Calculated properties

bare Si(100), with buckled dimers (p(2×2)), N atom (bonded to 2 C and Si, and to Si of the surface) of intact adsorbed SiH3(NEt2), coverage 0.85 per nm²; r2SCAN ΔSCF on r2SCAN+rVV10 geometries (remark: not checked against measurements; at best metastable, as a reacted form is lower); core-level N 1s binding-energy shift (relative to N bonded to 2 C and Si in gaseous SiH3(NEt2)): 0.95 eV; initial-state part of the N 1s shift (relative to N bonded to 2 C and Si in gaseous SiH3(NEt2)): 3.24 eV; final-state (screening) part of the N 1s shift (relative to N bonded to 2 C and Si in gaseous SiH3(NEt2)): -2.29 eV
β-Si3N4(0001) termination carrying 6.0 NH2 + 6.0 NH per nm², N atom (in C7H13HfN2; bonded to 2 H and Hf; donating an H bond to N) of the adsorbed product of the step N-Hf(C5H5)(NMe2)2* + NH3 → N-Hf(C5H5)(NH2)(NMe2)* + HNMe2 (earlier: HfCp(NMe2)3 binds at N-H and loses NMe2 as HNMe2), adsorbate coverage of 0.67 per nm²; PBEsol ΔSCF on r2SCAN+rVV10 geometries (remark: not checked against measurements; the product may have lower forms); N 1s XPS peak shift in binding energy, referenced to N with 3 bonded H neighbours in NH3 vapour: -4.08 eV
gallium mononitride (GaN), Ga self-interstitial (Ga_i), charge +3, atom: N with 5 Ga at 1.95 to 2.14 Å, 1.9 Å from the defect; PBEsol ΔSCF on r2SCAN geometries (remark: such values missed their lab check); N 1s core-level shift relative to the perfect crystal: 1.69 eV
SiO2-on-Si3N4 structure (model no. 2), N atom (bonded to 3 Si at 1.71 to 1.74 Å; 1.7 Å from the defect's centre; 0.4 Å into the amorphous Si3N4 from the interface) at a Si dangling bond (backed by three N) (charge +1; 2.0 Å into the amorphous Si3N4 from the interface) in a stack; r2SCAN ΔSCF on HSE06 geometries (remark: atoms' shifts narrowly missed their lab check; one small model of the interface); N 1s core-level shift (CLS) referenced to the same atom in the defect-free cell: 1.20 eV
clean Si-Co-Si trilayer-terminated CoSi2(111), N atom (bonded to 2 C and Si, and to Si of the surface; one of 2 alike) of intact adsorbed SiH2(NEt2)2, adsorbate coverage of 0.91 per nm²; PBEsol ΔSCF on r2SCAN+rVV10 geometries (remark: not checked against measurements; partly dissociated, with a bond stretched by over 18%; at best metastable, as a reacted form is lower); core-level N 1s binding-energy shift (relative to N bonded to 2 C and Si in gaseous SiH2(NEt2)2, after adding the adsorbate-free surface's work function): 0.11 eV
amorphous InGaZnO4 with 6.9 OH per nm², N atom (bonded to 2 C and Si, and to Ga of the surface) of intact adsorbed SiH3(NMe2), coverage 0.86 per nm²; r2SCAN ΔSCF on r2SCAN+rVV10 geometries (remark: not checked against measurements; one small patch, and a learned potential made the glass; the surface is metastable, as it has a lower form; partly dissociated, with a bond stretched by over 18%); core-level N 1s binding-energy shift (relative to N bonded to 2 C and Si in gaseous SiH3(NMe2)): -0.72 eV; initial-state part of the N 1s shift (relative to N bonded to 2 C and Si in gaseous SiH3(NMe2)): 0.78 eV; final-state (screening) part of the N 1s shift (relative to N bonded to 2 C and Si in gaseous SiH3(NMe2)): -1.50 eV
α-cristobalite SiO2(101) with 4.9 single silanols per nm², N atom (in C6H19BHfN3O2; bonded to 2 C and Hf; one of 3 alike) of the adsorbed product of the step B-O-H* + Hf(NMe2)4 → B-O-Hf(NMe2)3* + HNMe2 (earlier: BCl3 binds at O-H and loses Cl as HCl, then H2O replaces the grafted group's Cl with OH, releasing HCl (twice)), coverage 0.61 per nm²; r2SCAN ΔSCF on r2SCAN+rVV10 geometries (remark: not checked against measurements; the product may have lower forms); N 1s BE shift from N attached to 2 C and one Hf in TDMAHf vapor: -0.03 eV; initial-state contribution to the N 1s core-level shift relative to N bonded to 2 C and Hf in gas-phase Hf(NMe2)4: 0.47 eV; screening component of ΔE_B(N 1s) vs. N bound to 2 C and Hf in TDMAH vapor: -0.50 eV
clean (0001) surface of ruthenium, N atom (in C6H14NSi; bonded to 2 C and Si) of reacted SiH3(NiPr2) (split into C6H14NSi (on Ru) and 3 × H (on Ru)), adsorbate coverage of 0.99 per nm²; PBEsol ΔSCF on r2SCAN+rVV10 geometries (remark: not checked against measurements; other products may be lower); N 1s core-level shift (CLS) referenced to N coordinated by 2 C and Si in gas-phase SiH3(NiPr2), aligned to the vacuum level by adding the adsorbate-free surface's work function: -0.69 eV
bare α-Al2O3 (0001) substrate, N atom (in C4H12NSi; bonded to 2 C and Si, and to Al of the surface) of reacted SiH3(NEt2) (split into C4H12NSi (on Al and O) and H (on Al)), adsorbate coverage of 0.73 per nm²; HSE06 ΔSCF on r2SCAN+rVV10 geometries (remark: not checked against measurements; other products may be lower); core-level N 1s binding-energy shift (relative to N bonded to 2 C and Si in gaseous SiH3(NEt2)): 0.55 eV
clean (110) surface of molybdenum, N atom (in C8H24N4Ta; bonded to 2 C and Ta, and to Mo of the surface; one of 3 alike) of the adsorbed product of the step Ta(NMe2)5 → Ta(NMe2)4* + NMe2*, adsorbate coverage of 0.89 per nm²; RPBE ΔSCF on r2SCAN+rVV10 geometries (remark: not checked against measurements; the product may have lower forms); N 1s photoemission binding-energy shift ΔE_b from N bonded to 2 C and Ta in gas-phase PDMAT (averaged over the molecule's inequivalent atoms of this type), corrected by adding the surface's pre-adsorption work function: 0.83 eV
HfO2(-111) (monoclinic, hydroxylated, 2.3 terminal OH nm⁻² + 2.3 bridging OH nm⁻²), N atom (bonded to 2 C and Ta; one of 5 alike) of intact adsorbed Ta(NMe2)5, adsorbate coverage of 0.76 per nm²; HSE06 ΔSCF on r2SCAN+rVV10 geometries (remark: not checked against measurements; at best metastable, as a reacted form is lower); core-level N 1s binding-energy shift (relative to N bonded to 2 C and Ta in gaseous Ta(NMe2)5, 1.45, 1.45 and 2.04 Å from its heavy neighbours): -0.70 eV
zinc-blende boron nitride, S at the N position (S_N), charge +1, atom: N with 4 B at 1.53 to 1.58 Å, 2.6 Å from the defect; PBEsol ΔSCF on r2SCAN geometries (remark: such values missed their lab check); N 1s core-level shift relative to the perfect crystal: 0.78 eV